Within DFT-HSE06, HfPdFeGa in I-4m2 is found to have a density of states within about 0.4 eV of the Fermi level of 0.415 states/eV per atom and a largest spin moment on one atom of 2.364 μB.

Pb₂HfNbO₆ in No. 123 (P4/mmm ordering, 33% unlike pairs) was studied in DFT-r2SCAN, where its density of states within about 0.4 eV of the Fermi level equals 0.343 states/eV per atom and its energy relative to the Fm-3m order equals -7.263 meV/atom.

Within mBEEF, Au₈InSn₂ in No. 12 (-2.25% biaxial strain parallel to (001)) is found to have a density of states within about 0.4 eV of the Fermi level of 0.330 states/eV per atom.

C14H8CuP6O2 in P-1 (at 3 GPa) was studied in DFT-r2SCAN, where its density of states within about 0.4 eV of the Fermi level equals 0.090 states/eV per atom.

Within DFT-HSE06, ScHf5N6 in C2/m (at 4 GPa) is found to have a density of states within about 0.4 eV of the Fermi level of 0.216 states/eV per atom.

Ba₂SrFe₃O₉ in No. 164 ([112̄0], [11̄00] shear strain component = +1.5%) was studied in DFT-PBEsol, where its density of states within about 0.4 eV of the Fermi level equals 0.245 states/eV per atom, its spin polarisation near the Fermi level equals -28.07 %, its largest spin moment on one atom equals 2.759 μB, its energy relative to the unstrained cell equals 0.853 meV/atom and its shear stress equals 1.593 GPa.

Within rVV10, Pb₂SbTe₂Se in No. 6 is found to have a density of states within about 0.4 eV of the Fermi level of 0.350 states/eV per atom.

Within DFT (LDA), Ge₃Sc₂Se₃Te₃ in No. 160 is found to have a density of states within about 0.4 eV of the Fermi level of 0.226 states/eV per atom.

YFeCd₅ in No. 123 (-0.8% biaxial strain parallel to (110)) was studied in DFT-HSE06 (remark: not the ground state), where its density of states within about 0.4 eV of the Fermi level equals 0.447 states/eV per atom and its largest spin moment on one atom equals 3.132 μB.

Within DFT-r2SCAN, MgAgZn₂Se₄ in No. 42 is found to have a density of states within about 0.4 eV of the Fermi level of 0.504 states/eV per atom.

Gd2Ni8PbGe in Immm was studied in DFT-HSE06, where its density of states within about 0.4 eV of the Fermi level equals 0.431 states/eV per atom, its spin polarisation near the Fermi level equals 4.84 % and its largest spin moment on one atom equals 7.061 μB.

Sc₃Hf₂TaIr₆ in No. 65 was studied in DFT-PBEsol, where its density of states within about 0.4 eV of the Fermi level equals 0.631 states/eV per atom, its shear modulus (Hill average) equals 78.63 GPa, its Young's modulus (Hill average) equals 207.7 GPa, its Poisson's ratio (Hill average) equals 0.321, its longitudinal speed of sound in a polycrystal equals 4.406 km/s and its transverse speed of sound in a polycrystal equals 2.264 km/s.

AuCu5 in Pmmn (-1.5% uniaxial strain along [001]) was studied in DFT-PBEsol, where its density of states within about 0.4 eV of the Fermi level equals 0.305 states/eV per atom, its energy relative to the unstrained cell equals 1.688 meV/atom and its uniaxial stress, positive in tension equals -2.912 GPa.

V₄CdO₁₀ in No. 38 ([001] axis strained by +1.5%, remaining dimensions unchanged) was studied in DFT-r2SCAN, where its density of states within about 0.4 eV of the Fermi level equals 0.208 states/eV per atom, its spin polarisation near the Fermi level equals 87.98 %, its largest spin moment on one atom equals 0.700 μB, its energy relative to the unstrained cell equals 0.609 meV/atom and its uniaxial stress, positive in tension equals 0.927 GPa.

Within DFT-r2SCAN, Nb₃Ir₄Ge₄ in No. 71 is found to have a density of states within about 0.4 eV of the Fermi level of 0.489 states/eV per atom.

Sb₅BP₆ in No. 12 was studied in AM05, where its density of states within about 0.4 eV of the Fermi level equals 0.274 states/eV per atom.

Within HSE03, TaNb₂Mo₂W₆ in No. 8 (-2% biaxial strain parallel to (100)) is found to have a density of states within about 0.4 eV of the Fermi level of 0.378 states/eV per atom.

Within WC, TiAlO3 in Pnma (+4.5% biaxial strain in the (001) plane, other dimensions held) is found to have a density of states within about 0.4 eV of the Fermi level of 0.387 states/eV per atom, a spin polarisation near the Fermi level of 98.17 % and a largest spin moment on one atom of 0.815 μB.

Within HSE12s, TaTiNbW₄Cr in No. 166 (R3̄m ordering, 100% unlike pairs) is found to have a density of states within about 0.4 eV of the Fermi level of 0.714 states/eV per atom.

Co₄CP in No. 70 was studied in DFT-PBEsol, where its density of states within about 0.4 eV of the Fermi level equals 0.875 states/eV per atom.

Nb3WSeTe7 in R3m was studied in r2SCAN+rVV10, where its density of states within about 0.4 eV of the Fermi level equals 0.581 states/eV per atom.

Within PBEsol+U+SOC, Mg₂GdAg in No. 139 (at 3 gigapascals) is found to have a density of states within about 0.4 eV of the Fermi level of 0.435 states/eV per atom, a largest spin moment on one atom of 7.013 μB and a largest orbital moment on one atom, in size of 0.012 μB.

ordered Zr₀.₅Ti₁.₅CoNiGe₂ in No. 6 (at 6 gigapascals) was studied in r2SCAN+rVV10, where its density of states within about 0.4 eV of the Fermi level equals 0.664 states/eV per atom.

Within optB88-vdW, Hf₅Ga₃ in No. 193 is found to have a density of states within about 0.4 eV of the Fermi level of 0.736 states/eV per atom.